{"compound": "B1 zirconium(III) nitride", "method": "r2SCAN", "density [g/cm³]": 7.25, "energy above competing phases [meV/atom]": 16, "cohesive energy [eV/atom]": 7.18, "states at Fermi level [per eV per atom]": 0.32, "expt.": "density = 7.32 g/cm³ (fcc), cohesive energy = 7.51 eV per atom (cubic, atomization energy from thermochemical data at 298 K)"}
{"compound": "HfSiF8", "space_group": "P-1", "method": "r2SCAN+rVV10", "density [g/cm³]": 4.33, "energy above competing phases [meV/atom]": 39, "cohesive energy [eV/atom]": 5.58}
{"compound": "hexagonal LaRh", "space_group": "P63/mmc", "method": "r2SCAN", "density [g/cm³]": 8.07, "cohesive energy [eV/atom]": 5.21, "states at Fermi level [per eV per atom]": 0.235}
{"compound": "B5C2", "space_group": "Pnma", "method": "r2SCAN", "density [g/cm³]": 2.56, "energy above competing phases [meV/atom]": 78, "cohesive energy [eV/atom]": 6.63}